Simulation summary

Crystal & Space group & Functional & Result \\
\hline
barium silver aluminum germanide Ba2Ag5Al4Ge & #38 & r²SCAN & width of hyperbolic range 0.00 eV; mean interband ε2 from 800 to 2500 nm 31 \\
Sr-Cu-Au compound Sr4Cu3Au & #25 & r²SCAN & interband ε2 (0.5 eV) 21; interband ε2 (0.75 eV) 39; interband ε2 (1 eV) 28; interband ε2 (1.25 eV) 16; interband ε2 (1.5 eV) 13; interband ε2 (2 eV) 11 \\
AgPd2Se4 & Fd-3m & r²SCAN & electrons per atom (filled shells, Ag 4d) 9.7; band centre from the Fermi level (filled shells, Ag 4d) -4.38 eV; electrons per atom (filled shells, Pd 4d) 8.8; band centre from the Fermi level (filled shells, Pd 4d) -3.99 eV; electrons per atom (filled shells, Se 4p) 4.4; band centre from the Fermi level (filled shells, Se 4p) -3.68 eV \\
CaMn2(P2O7)2 & #1 & r²SCAN+U shifted to the HSE06 gap & refractive index at 589 nm (at 49° from a) 1.62; refractive index at 589 nm (at 24° from b) 1.78; refractive index at 589 nm (at 35° from c) 1.81 \\
titanium telluride Ti2Te3 & #12 & r²SCAN & log moment slope with log volume 0.71; hydrostatic bulk modulus 45.8 GPa \\
rubidium potassium vanadium chloride Rb2KVCl6 & #12 & r²SCAN+U+rVV10 & hole mass (along b) 6.0 m_e; hole mass (at 9° from the normal to the ab plane) 9.3 m_e; hole mass (at 9° from a) 26 m_e \\
BaTiO3 & C2/c & r²SCAN & nearest neighbours (Ti–O) 1.74 Å; nearest neighbours (Ba–O) 2.57 Å \\
Cu-Au-Ga compound CuAu6Ga & #139 & r²SCAN & reflectance (450 nm) 50 %; reflectance (550 nm) 61 %; reflectance (633 nm) 84 %; reflectance (650 nm) 86 % \\
CeB12H12 & P31c & r²SCAN & electron mass (in the ab plane) 3.8 m_e; electron mass (along c) 10 m_e \\
La-Ir-Cd compound LaIrCd & #63 & r²SCAN & permittivity at 633 nm (ε1) 0.64; permittivity at 633 nm (ε2) 20 \\
calcium aluminum germanide Ca8Al2Ge & #71 & r²SCAN & mean Bader basin volume (Ca) 18.7 Å³; mean Bader basin volume (Al) 65.6 Å³; mean Bader basin volume (Ge) 58.1 Å³ \\
rubidium copper palladium bromide Rb2Cu2PdBr6 & #12 & r²SCAN+rVV10 shifted to the HSE06 gap & calculated onset above band gap 0.18 eV; onset of direct absorption at 10 per μm 2.03 eV; efficiency of an ideal solar cell 0.5 μm thick by direct absorption 23.0 % \\